formula  system  functional  remark  d_min(O–Zr) [Å]  longest O–Zr bond [Å]  oxygen–silicon bond distance to the adsorbate [Å]
OH-terminated m-ZrO2(-111) (4.5 bridging OH nm⁻²)  surface O atom (bonded to 3 Zr, and to Si of the adsorbate; 0.9 Å below the adsorbate-free surface's top heavy atom) beside intact adsorbed Si2H6, 0.75 nm⁻² coverage  r²SCAN+rVV10  a bond of the surface opens  2.23  2.33  1.88